{"formula": "CaCuSr2", "sg": "P4mm, no. 99", "xc": "MS-B86bl", "remark": "doubtful", "density of states within about 0.2 eV of the Fermi energy [states/eV per atom]": 0.988, "Fermi-surface average of v_F [10⁵ m/s]": 3.150}
{"formula": "InSn2", "sg": "Fmmm, no. 69", "xc": "vdW-DF-cx", "density of states within about 0.2 eV of the Fermi energy [states/eV per atom]": 0.506, "Fermi-surface average of v_F [10⁵ m/s]": 11.81}
{"formula": "YAu2Si2", "sg": "I4/mmm", "xc": "r²SCAN+SOC", "density of states within about 0.2 eV of the Fermi energy [states/eV per atom]": 0.231}
{"formula": "BaAlSn", "sg": "P-6m2", "xc": "PBEsol", "density of states within about 0.2 eV of the Fermi energy [states/eV per atom]": 0.519, "Fermi-surface average of v_F [10⁵ m/s]": 4.869}
{"formula": "rock-salt SeZn", "case": "biaxially strained by +3% in the (001) plane, cell otherwise fixed", "xc": "LDA", "density of states within about 0.2 eV of the Fermi energy [states/eV per atom]": 0.375, "Fermi-surface average of v_F [10⁵ m/s]": 4.855, "strain-induced change in total energy [meV atom⁻¹]": 18.80, "mean biaxial stress (tension positive) [GPa]": 5.197}
{"formula": "CuMg6Zn", "sg": "I4/mmm, no. 139", "xc": "PBEsol", "density of states within about 0.2 eV of the Fermi energy [states/eV per atom]": 0.375, "G_Hill [GPa]": 18.43, "Young's modulus (Voigt–Reuss–Hill average) [GPa]": 48.79, "c11 [GPa]": 84.86, "c12 [GPa]": 15.54, "c13 [GPa]": 42.37}
{"formula": "Cu2HfP2", "sg": "P-3m1", "case": "at 2 GPa", "xc": "r²SCAN-L", "density of states within about 0.2 eV of the Fermi energy [states/eV per atom]": 0.107}
{"formula": "BaFeLa2", "sg": "R3m, no. 160", "xc": "r²SCAN", "density of states within about 0.2 eV of the Fermi energy [states/eV per atom]": 0.983, "Fermi-surface average of v_F [10⁵ m/s]": 2.540}